First-principles data

r2SCAN+rVV10 run on amorphous SiO2 surface with a coverage of 4.1 OH/nm², etch step (*O)2SiF2 + PF3(g) → (*O)SiF3 + *OPF2 (PF3 breaking the Si-O back bond; once the site has reacted with 1 HF), cleavage of the 1.61 Å bond of the Si initially coordinated by F at 1.57 and 1.58 Å and O at 1.60 and 1.61 Å, cell area 1.45 nm² (remark: this method missed its lab check on barriers; one patch of a glass that a learned potential made; one site of one small amorphous model; the surface is metastable, as it has a lower form) finished: barrier height ΔE‡ above the adsorbed pre-reaction complex = 1.96 eV, E(TS) − E(separated reactants) = 1.41 eV, reverse barrier height = 1.71 eV, overall barrier height (largest energy of any state relative to any preceding state) = 1.96 eV